HSE06 gives tetragonal SrAl2Te4 (I422) a calculated VBM–CBM gap of 2.19 eV. HSE06 gives the (110) face of orthorhombic strontium tungstate (Cmc21) (7.5 Å slab) a calculated VBM–CBM gap of 4.81 eV. HSE06 predicts that a (010) film of Ba3Cu2O5 (about 8 Å thick (on the ordered crystal's own axes), with Sr for the outermost Ba) has a calculated VBM–CBM gap of 1.05 eV. In experiments on UO3 (phase not stated), the band gap is 2.3 eV. HSE06 predicts that orthorhombic uranium(VI) oxide (P212121) has a calculated VBM–CBM gap of 4.02 eV. HISS+SOC gives monoclinic Cu3AlIn2Se6 (C2) a calculated VBM–CBM gap of 1.36 eV. HSE06 gives Ta2TiSiC4 (P3m1) a calculated VBM–CBM gap of 0.00 eV. HSE06 gives tetragonal LaGaAl3 (I4mm) a calculated VBM–CBM gap of 0.00 eV. PBEsol gives a thin (100)-oriented layer of Sr2ZnPAs (film thickness ~14 Å, plane indexed on the ordered lattice, Bi replacing the outermost P atoms) a calculated VBM–CBM gap of 0.00 eV. r²SCAN+D3(BJ) predicts that AlSiS3 (P-31m) has a calculated VBM–CBM gap of 2.56 eV. r²SCAN predicts that the (010) face of monoclinic In2B2As3Sb (Cm) (7.4 Å slab) has a calculated VBM–CBM gap of 0.47 eV. HSE06 predicts that the (0001) face of hexagonal RhZn2Ga (P63/mmc) (11.9 Å slab) has a calculated VBM–CBM gap of 0.00 eV. HISS predicts that the (100) face of tetragonal Sc2MnGe2 (P4/mbm) (13.0 Å slab) (remark: not the ground state) has a calculated VBM–CBM gap of 0.00 eV. HSE06 predicts that the (100) surface of B19 TiAu (Pmma) (18.4 Å film) has a calculated VBM–CBM gap of 0.00 eV. HISS predicts that WMoAl2N4 (P3m1) has a calculated VBM–CBM gap of 0.00 eV. GW (G0W0@r²SCAN) gives a two-dimensional structure of monoclinic ZnPSeS2 (C2/m) (1 ML) a calculated VBM–CBM gap of 3.95 eV. HSE06 gives monoclinic Ba4GaFeSe2 (Pm) a calculated VBM–CBM gap of 0.00 eV. HSE06 gives the (010) face of orthorhombic Au3Ag4 (Immm) (6.1 Å slab) a calculated VBM–CBM gap of 0.00 eV. LDA predicts that Sr2Y2O5 (C2/m) has a calculated VBM–CBM gap of 3.21 eV. HSE12s gives a thin (100)-oriented layer of MgHfZn (approximately 8 Å thick, with Ca on the outermost Mg sites) a calculated VBM–CBM gap of 0.00 eV. HSEsol predicts that the (10-11) face of rhombohedral Ba2Au3 (R-3m) (12.2 Å slab) has a calculated VBM–CBM gap of 0.00 eV. HISS+SOC predicts that La2Fe2Al2C (C2/m) has a calculated VBM–CBM gap of 0.00 eV. PBEsol+DMFT gives Cs2NaTiCl6 (Fm-3m) a calculated VBM–CBM gap of 1.35 eV. HSE06 gives the (11-20) face of trigonal CoCu2Al3 (P3m1) (8.2 Å slab) a calculated VBM–CBM gap of 0.00 eV. HSE06 predicts that the (010) face of monoclinic Cu2InSeS2 (Cc) (5.8 Å slab) has a calculated VBM–CBM gap of 0.00 eV.